At the PBEsol level, a dilute Cr solute in Nb4GaC2 in Cmcm shows a heat of solution of chromium on the niobium sublattice of 0.66 eV, a heat of solution of chromium on the niobium sublattice at the solubility limit of 0.66 eV and a ΔV per Cr-for-Nb substitution of -5.4 Å3.